Computed values

## rock-salt PbSe, palladium on the lead site, 1 in 16
optB88-vdW results
remark: doubtful: it includes the strain energy of another functional's geometry
substitution energy E$_{sub}$: 2.4 eV

## Ru2CoCuAl4, (110) film, about 8 Å thick, with Ni for the outermost Al
PBEsol results
net spin moment: 0.2 μB per atom

## Mg2ZrTi, (110) film, about 8 Å thick, with Ag for the outermost Mg
PBEsol results
net spin moment: 0.1 μB per atom

## thortveitite-type In$_{2}$Si$_{2}$O$_{7}$, lithium on the indium site, 1 in 6
r²SCAN results
computed largest energy gap near the Fermi level: 3.488 eV
computed energy separation between the highest filled and lowest empty states: 0.000 eV